| Compound | System | Theory | Remark | ¹¹⁵In nuclear quadrupole coupling constant (C_Q) [MHz] |
|---|---|---|---|---|
| amorphous InGaZnO₄ generated with a cooling rate of 3 K/ps | In atom (bonded to 6 O; to 5 O without the defect; 2.60 Å from the defect) at an O vacancy holding two H (charge +2; as one H on metal and a hydroxyl; the missing O was bonded to 2 In and 1 Ga; nearest metals Ga at 1.9 Å, In at 2.0 Å, In at 2.3 Å, Ga at 3.3 Å and Zn at 3.6 Å) | LAK on r²SCAN geometries | such values missed their lab check, which had only other elements; a learned potential made the glass | 114 |